DFT results

Calculations on CdMnTe2 in R3m, #160 with DFT-HSE06 (remark: not the ground state) yield a maximum local spin moment of 4.525 μB. With DFT-r2SCAN, we obtain for CaFe2Al2O7 in R-3c, #167 a maximum local spin moment of 3.980 μB. With DFT-PBE, we obtain for PbSrRu2O6 in P4mm, #99 (constrained to the PbSrSn2O6 lattice) (remark: doubtful) a maximum local spin moment of 1.133 μB. With PBE+U, we obtain for BaMn4InO7 in Cmc21, #36 a maximum local spin moment of 4.460 μB. With PBE+U, we obtain for Cs2AgNiF6 in R-3m, #166 a maximum local spin moment of 1.830 μB. Calculations on BiVO3 in P4mm, #99 with DFT-PBE (remark: doubtful) yield a maximum local spin moment of 1.262 μB. Calculations on La3FeAl2O9 in P4/mmm, #123 with DFT-PBE (remark: doubtful) yield a maximum local spin moment of 2.198 μB. Calculations on ilmenite-type MnNiO3 in R-3 (-1.6% biaxial strain in the (11-20) plane) with PBE+U yield a maximum local spin moment of 2.901 μB. Measurements on unstrained MnNiO3 (R-3) find an ordered moment of 2.2 μB (for Mn, neutron diffraction). With DFT-PBE, we obtain for Mn3PtF8 in P-42m, #111 a maximum local spin moment of 4.509 μB. Calculations on ordered Na0.5Li0.5FeF3 in Amm2, #38 with DFT-PBEsol yield a maximum local spin moment of 3.643 μB. With rVV10, we obtain for iron(III) oxychloride (FeOCl) in P2/c, #13 ([100] axis strained uniaxially by -1%) a maximum local spin moment of 3.332 μB, a strain-induced change in total energy of 0.484 meV atom⁻¹ and a σ_uniaxial (tensile > 0) of -0.983 GPa. With HSE03, we obtain for ScGdO3 in P3m1, #156 a maximum local spin moment of 6.837 μB.